DFT results

Task: estimate the r2SCAN result for SrMg9Pt2 (I41/amd).
Answer: ΔE_f -0.41 eV/atom

Q: What does PBEsol give for a (10-11)-oriented surface of Hf3Ta2Ge3 (P63/mcm, hexagonal)?
A: The surface energy γ is 2.28 J/m2.